DFT results

compound	symmetry	system	experiment	functional	remark	result
trigonal CaScCu2Si2	#164	-	-	MACE-MPA-0 (machine-learned potential)	-	lowest optical phonon at the zone centre (negative if imaginary) 81.89 cm⁻¹
TaNbCr4	F-43m	-	-	r²SCAN	-	lowest optical phonon at the zone centre (negative if imaginary) 164.3 cm⁻¹
tetragonal mercurous fluoride	#139	at 4 GPa	-	LDA	doubtful: it relaxed to a cell whose proportions differ from the given one's by over 8%	lowest optical phonon at the zone centre (negative if imaginary) 39.11 cm⁻¹
normal spinel magnesium aluminate	-	-	thermal conductivity = 15.1 W/(m K) (spinel, ceramic)	r²SCAN	-	lowest optical phonon at the zone centre (negative if imaginary) 270.2 cm⁻¹; mean lattice thermal conductivity at 300 K 37.90 W/(m K); mean lattice thermal conductivity at 300 K with a single isotope of each element 38.40 W/(m K)
tetragonal Mg2CdZnSe4	#115	+2% biaxial strain in the (110) plane	-	PBEsol	-	lowest optical phonon at the zone centre (negative if imaginary) 39.43 cm⁻¹; mean electronic relative permittivity 6.007; long-wavelength refractive index (mean over directions) 2.451
cubic MgYAuGa	#216	-	-	PBEsol	-	lowest optical phonon at the zone centre (negative if imaginary) 87.00 cm⁻¹; electron-phonon coupling constant λ 0.380; electrons' mean free path at 300 K 9.958 nm
rhombohedral TaNbCuAl3	#160	-2% uniaxial strain along [1-100]	-	PBEsol	-	lowest optical phonon at the zone centre (negative if imaginary) 123.1 cm⁻¹
orthorhombic MgIn2	#65	-	-	SevenNet-0 (machine-learned potential)	-	lowest optical phonon at the zone centre (negative if imaginary) 18.67 cm⁻¹
hexagonal BaTiAs2	#194	+2.4% biaxial strain in the (0001) plane	-	PBEsol	-	lowest optical phonon at the zone centre (negative if imaginary) 66.61 cm⁻¹
orthorhombic K2SICl3Br2	#42	-	-	MACE-MPA-0+D3(BJ) (machine-learned potential)	-	lowest optical phonon at the zone centre (negative if imaginary) -39.12 cm⁻¹
beta-bismuth arsenate	-	-	-	HSE06	-	lowest optical phonon at the zone centre (negative if imaginary) 68.56 cm⁻¹
C11b Cr2Al	I4/mmm	+0.8% biaxial strain in the (110) plane	-	HSE06	-	lowest optical phonon at the zone centre (negative if imaginary) 245.2 cm⁻¹
rhombohedral Hg3BeSe2Te2	#160	-	-	PET-MAD-S 1.6 (machine-learned potential)	-	lowest optical phonon at the zone centre (negative if imaginary) 18.99 cm⁻¹
RaInO6I	P312	-	-	LDA	-	lowest optical phonon at the zone centre (negative if imaginary) 83.87 cm⁻¹; mean electronic relative permittivity 3.489; long-wavelength refractive index (mean over directions) 1.868
tetragonal PdAl4Si	#141	-	-	PBEsol	-	lowest optical phonon at the zone centre (negative if imaginary) 127.8 cm⁻¹; resistivity from phonons at 300 K (in the basal plane) 23.09 μΩ cm; resistivity from phonons at 300 K (along c) 21.84 μΩ cm; electron-phonon coupling constant λ 0.337; electrons' mean free path at 300 K 9.190 nm
tetragonal Au2AgPdIn2	#115	-	-	PET-OMat-S (machine-learned potential)	-	lowest optical phonon at the zone centre (negative if imaginary) 52.51 cm⁻¹
antiperovskite Sr3SnO	-	+2.4% biaxial strain in the (001) plane, other dimensions held	-	r²SCAN	-	lowest optical phonon at the zone centre (negative if imaginary) 73.61 cm⁻¹
trigonal Pt2CuGa2	#164	-	-	PBEsol	-	lowest optical phonon at the zone centre (negative if imaginary) 79.78 cm⁻¹
rhombohedral Pb2CdSnTe4	#160	+2% uniaxial strain along [0001], other dimensions held	-	r²SCAN	-	lowest optical phonon at the zone centre (negative if imaginary) 25.87 cm⁻¹
trigonal AlB7N8	#156	-1% biaxial strain in the (0001) plane	-	PBEsol	-	lowest optical phonon at the zone centre (negative if imaginary) 126.7 cm⁻¹; mean lattice thermal conductivity at 300 K 298.3 W/(m K); lattice thermal conductivity across the c axis at 300 K 388.1 W/(m K); lattice thermal conductivity along the c axis at 300 K 118.7 W/(m K); mean lattice thermal conductivity at 300 K with a single isotope of each element 401.9 W/(m K)
trigonal Sr2MgS3	#164	-	-	HSE06	-	lowest optical phonon at the zone centre (negative if imaginary) 89.44 cm⁻¹
monoclinic HfSn2S4Se2	#8	+2.4% biaxial strain in the (001) plane	-	PET-OMAD-S+D3(BJ) (machine-learned potential)	-	lowest optical phonon at the zone centre (negative if imaginary) 49.26 cm⁻¹
orthorhombic NbPt2	#71	-	-	PBEsol	-	lowest optical phonon at the zone centre (negative if imaginary) 107.5 cm⁻¹; electron-phonon coupling constant λ 0.377; electrons' mean free path at 300 K 9.158 nm
ZrSe2	P21/m	-	-	PBEsol	-	lowest optical phonon at the zone centre (negative if imaginary) 78.33 cm⁻¹; mean lattice thermal conductivity at 300 K 5.426 W/(m K); mean lattice thermal conductivity at 300 K with a single isotope of each element 5.534 W/(m K)